Simulation summary

CH2CCH2 on Ir(111); rev-vdW-DF2; d_min(C–Ir), adsorbate C to surface Ir: 2.04 angstrom; r(C–H) within the adsorbate: 1.10 angstrom; largest C-C bond length inside the adsorbate: 1.46 angstrom